At the SevenNet-0 (machine-learned potential) level, Sr2Zr2Sb2OF2 (I4/mmm) shows a cell volume per atom of 21.2 Å³ per atom.
According to SevenNet-0 (machine-learned potential), Li on the Zn site (LiZn) in CaAu₂AgZn₂ (P-3m1) (sublattice concentration 1/12) has a substitution energy E_sub of -0.31 eV.
At the PET-OMat-S (machine-learned potential) level, In on the Cd site (InCd) in CdAl₂SnO₆ (P-3m1) (sublattice concentration 1/4) (remark: doubtful: it relaxed to a cell whose proportions differ from the given one's by over 8%) shows a substitution energy E_sub of -1.95 eV.
According to GGA-PBEsol, a neutral vacant O site (VO) (site 2 of 3) in alpha-EuB₃O₆ (40-atom cell, μi = μi(pure element)) has an E_f of 1.64 eV.
At the GGA-PBEsol level, Zr₂Sb(100) (I4/mmm) (thickness t = 10.2 Å) shows a surface energy γ of 1.69 J/m^2.
According to HSE, Bi on the Si site (BiSi) in CaAlSiO₄F (C2/c) (sublattice concentration 1/4) has a cell length a of 6.662 angstrom, a b lattice parameter of 8.631 angstrom, a c of 7.229 angstrom, a doped-site bond distance d_avg, averaged over the 4 nearest neighbours of 2.048 angstrom and a volumetric strain based on volume per atom of 7.201 %.
According to DD-RSH-CAM, stannite silver zinc tin sulfide has a calculated widest band gap in the vicinity of the Fermi level of 1.718 eV and a calculated HOMO-LUMO gap of 1.718 eV.
According to PBEsol+DMFT, a (001) film of Ir₆NiGa₅ (parent-cubic {110} orientation, thickness of about 13 Å, with replacement of the outermost gallium by indium) has a largest long-lived d-shell local moment in the paramagnetic state of 0.326 μB, a maximum short-time (τ = 0) d-shell moment of 1.083 μB and a ratio of the quasiparticle effective mass to the band mass of 1.243.